Calculated properties

## MnFe6Co5 (Cmmm), (100) surface
DFT-r2SCAN results
specific surface energy: 2.52 J m-2

## LaPd2Al2 (P4/nmm), (113) surface
r2SCAN+rVV10 results
specific surface energy: 1.51 J m-2

## Ag2ZnSiO4 (Pc), (10-1) surface
DFT-r2SCAN results
specific surface energy: 0.83 J m-2

## Hf4GaN2 (P63/mmc), (20-23) surface
DFT-r2SCAN results
specific surface energy: 2.09 J m-2

## Sc5Ni4Si6 (Immm), (012) surface, treated as non-magnetic
DFT-PBEsol results
specific surface energy: 1.79 J m-2

## pyrite-type PdSe2, (100) surface
DFT-r2SCAN results
specific surface energy: 0.26 J m-2

## Nb4Ge2C (Fd-3m), (100) surface
DFT-r2SCAN results
specific surface energy: 2.17 J m-2

## Mg6Ni16Si7 (Fm-3m), (211) surface, treated as non-magnetic
DFT-r2SCAN results
specific surface energy: 2.03 J m-2

## Au7CdAl2 (I4/mmm), (112) surface
DFT-r2SCAN results
remark: perhaps lowered by a distortion
specific surface energy: 0.84 J m-2

## SmFe2SiC (Cmcm), (111) surface
DFT-r2SCAN results
specific surface energy: 1.97 J m-2

## Fe2Co3Al (Cmmm), (010) surface
DFT-r2SCAN results
specific surface energy: 2.41 J m-2

## PdGa3(NO2)4(NO3)16 (C2), (110) surface
r2SCAN+rVV10 results
remark: perhaps lowered by a distortion
specific surface energy: 0.26 J m-2

## TlNi3S3 (P6_3/m), (31-40) surface, treated as non-magnetic
DFT-r2SCAN results
remark: perhaps lowered by a distortion
specific surface energy: 0.18 J m-2

## YUPd6 (P4/mmm), (100) surface
DFT-r2SCAN results
specific surface energy: 1.70 J m-2

## KCu7Ga8O16 (C2/m), (120) surface
DFT-r2SCAN results
specific surface energy: 0.65 J m-2

## rhombohedral BiFeO3 (R3c), (10-14) surface
r2SCAN+rVV10 results
specific surface energy: 1.21 J m-2